{"compound": "bare (0001)-oriented cobalt surface", "system": "surface Co atom (bonded to 9 Co, and to C of the adsorbate; 0.1 Å above the adsorbate-free surface's top heavy atom; one of 2 alike) beside reacted RuCp2 (split into C10H9Ru (on Co) and H (on Co)), surface coverage 1.19 nm⁻²", "method": "r2SCAN+rVV10", "remark": "other products may be lower", "lower end of the Co–Co bond-length range [Å]": 2.41, "maximum Co–Co bond length [Å]": 2.50, "Co(surface)-C(adsorbate) bond distance [Å]": 2.33}